[PET-OMat-S (machine-learned potential)] InGa4P5 in R3m: bulk modulus = 71 GPa
[PET-OMat-S+D3(BJ) (machine-learned potential)] ordered Cs1.5K0.5LiP in No. 6: bulk modulus = 16 GPa
[HSEsol] TiMoVCrC2 in No. 99: bulk modulus = 290 GPa
[GGA-PBEsol] ZrWGe2Si2 in P4mm: bulk modulus = 163 GPa